PET-MAD-S 1.6 (machine-learned potential) gives CaAlGaSe4 (space group I-4) a volume of 26.9 Å³/atom. DFT-PBE predicts that MnP-type PtGe (space group Pnma) (+1.2% shear strain between [001] and [100]) has a density of states within about 0.2 eV of the Fermi level of 0.254 states/eV per atom, an energy relative to the unstrained cell of 0.580 meV/atom and a shear stress of 0.913 GPa. DFT-PBE gives Ba2PtAuAs2 (barium platinum gold arsenide) (space group P-6m2) ((11-20) biaxial strain, ε = -1.5%) (remark: doubtful) an energy relative to the unstrained cell of 3.814 meV/atom. PBE+U gives Cr2V3O9 (chromium vanadium oxide) (space group Cc) a volume of 12.7 Å³/atom. DFT-PBE predicts that K2NaCl3 (space group P3m1) (P3m1 order with 33% unlike pairs) has a volume of 29.1 Å³/atom. DFT-PBE predicts that KScSn2O6 (space group Pmm2) has a density of 4.931 g/cm³, a mean distance to the nearest neighbour of 2.097 Å, a lattice constant a of 3.450 Å, a lattice constant b of 7.819 Å, a lattice constant c of 5.212 Å and a mean distance from the Sn site to its 5 nearest neighbours of 2.041 Å. RPBE gives Ti2Hf2VN5 (titanium hafnium vanadium nitride) (space group I4mm) (remark: doubtful: it includes the strain energy of another functional's geometry) an energy of formation of -1.35 eV/atom. DFT-PBE gives Rb2PtC2 (rubidium platinum carbide) (space group P-3m1) (same cell size and shape as K2PtC2) (remark: doubtful) a mean electronic relative permittivity of 6.777 and a long-wavelength refractive index (mean over directions) of 2.603. DFT-PBE predicts that CaMg2Sb2 (space group P-3m1) (+2.4% uniaxial strain along [1-100], other dimensions held) (remark: doubtful) has a static permittivity of 18.4. DFT-PBEsol predicts that TiSi (titanium silicide) (space group Cmmm) ((100) biaxial strain, ε = +3%) has a volume of 14.5 Å³/atom. PBE0+D3(BJ)-ATM predicts that HfPdSi (hafnium palladium silicide) (space group Pnma) has a calculated band gap of 0.00 eV. DFT-r2SCAN gives La4Y2O9 (lanthanum yttrium oxide) (space group C2/m) ((001) biaxial strain, ε = -2.25%) a longest distance from La to its first shell of neighbours of 2.831 Å and a strain normal to the (001) plane of 1.226 %. DFT-r2SCAN gives a two-dimensional (2D) nanosheet of MoReSe4 (molybdenum rhenium selenide) (under an in-plane biaxial strain of +1.5%) a calculated band gap of 0.00 eV. DFT-PBE predicts that a two-dimensional (2D) nanosheet of HfTiO6 (hafnium titanium oxide) (remark: doubtful) has an ionization energy of 8.01 eV. r2SCAN+rVV10 predicts that FeO4Sb (space group F222) ((100)-plane biaxial strain: +2.4%, cell clamped out of plane) (remark: doubtful: differences from other cells or methods may come from unequal k-meshes, smearings or other settings) has a largest spin moment on one atom of 3.867 μB. MACE-MPA-0+D3(BJ) (machine-learned potential) predicts that ScInO3 (scandium indium oxide) (space group R3c) has a volume of 12.4 Å³/atom.